DFT results

crystal & symmetry & system & theory & remark & result \\
\hline
Ba₈Ca & I4/mmm, #139 & (100) face, 19.1 Å thick & r2SCAN+rVV10 & - & calculated band gap 0.00 eV \\
SrY4Rh5 & P4/mmm & (110) surface, 9.6 Å film & BLYP & - & work function 2.42 eV \\
SnSi₂Ge₃ & P-4m2, #115 & neutral vacant germanium site (site 4 of 4), 24-atom supercell, referenced to the pure elements & rMS-RPBEl & doubtful: it includes the strain energy of another functional's geometry & defect formation energy 1.02 eV \\
W₃Pt & Pm-3n, #223 & - & SevenNet-0 (machine-learned potential) & - & volume 16.0 Å³ per atom \\
In₃Ga₂Sn₂ & C2/m, #12 & (110) face, 9.1 Å thick & DFT (r2SCAN) & - & density of states within about 0.2 eV of the Fermi level 0.370 states/eV per atom \\
V₃Ag₂ & I4/mmm, #139 & (110) face, 8.5 Å thick & MACE-MPA-0 (machine-learned potential) & - & surface energy 1.51 J/m² \\
Cd4HgS4Te & Cm & - & DFT-PBEsol & - & shear modulus (Hill average) 16.33 GPa; Young's modulus (Hill average) 44.65 GPa; Poisson's ratio (Hill average) 0.367; longitudinal speed of sound in a polycrystal 3.694 km/s; transverse speed of sound in a polycrystal 1.694 km/s; elastic Debye temperature 190.8 K \\
MgNb₂S₄ & Pnnm, #58 & (001) face, 8.4 Å thick & HISS & - & electron affinity 3.99 eV \\
ZrTiCu & - & (110) film, about 9 Å thick & DFT-PBEsol & - & lattice constant a 4.314 Å; lattice constant b 10.79 Å; mean distance to the nearest neighbour 2.608 Å; height between the outermost atoms 6.537 Å \\
Pd₂AgZn & Fm-3m, #225 & neutral palladium on the silver site, 32-atom supercell, referenced to the pure elements & PET-OMAD-S (machine-learned potential) & - & defect formation energy 0.05 eV \\
YRh₂B₂C & I4/mmm, #139 & (100) face, 9.4 Å thick & HSEsol & - & density of states within about 0.2 eV of the Fermi level 0.201 states/eV per atom \\
HfNb₂TiO₈ & Pm, #6 & neutral vacant niobium site (site 2 of 2), 24-atom supercell, referenced to the pure elements & DFT-PBEsol & - & defect formation energy 4.96 eV \\
RuO₂ & P4₂/mnm, #136 & - & DFT (r2SCAN) & - & density of states within about 0.4 eV of the Fermi level 0.615 states/eV per atom \\
TiPt₂Al₄ & R-3m, #166 & - & DFT (r2SCAN) & - & lattice constant a 4.277 Å; lattice constant c 20.90 Å; density 8.217 g/cm³; mean distance to the nearest neighbour 2.554 Å; shortest distance between two atoms 2.524 Å \\
ordered PbS₀.₂Te₀.₈ & C2/m, #12 & (010) face, 4.5 Å thick & hybrid DFT (HSE06) & - & calculated band gap 1.59 eV \\
Nb2MoSe2Te4 & P3m1 & - & optB88-vdW & - & density of states within about 0.4 eV of the Fermi level 0.640 states/eV per atom \\